First-principles data

According to PBEsol, rock-salt silver bromide has a static dielectric constant of 13.5. Experimentally, it has a static permittivity of 12.5 (298 K).

At the AM05 level, rock-salt potassium chloride shows a static dielectric constant of 5.8. Experimentally, it has a static permittivity of 4.7 (298 K).

According to PBEsol, BiO3Y in P-3m1 (superlattice period 2 + 2) has a static dielectric constant of 48.2.

At the PBEsol level, ordered KBr0.5Cl0.5 in P4/mmm (superlattice period 1 + 1) shows a static dielectric constant of 5.7.

According to PBEsol, LiTaO2 in P63/mmc has a static dielectric constant of 13.9.